* 4H-silicon carbide, S_C-Ti_Si associate, 4H polytype, charge +1, spin 1/2, on the quasi-cubic site of C and the quasi-cubic site of Si, about Cs symmetry, nucleus: Si with 3 C at 1.84 to 1.85 Å and 1 S at 2.17 Å, 3.78 Å from the atom with the most spin, mean of 2 alike: HSE06 (remark: not fully relaxed; the isotropic part lacks core polarization) A_iso(²⁹Si) -14.6 MHz, anisotropic ²⁹Si hyperfine constant b (A∥ = a + 2b) -1.31 MHz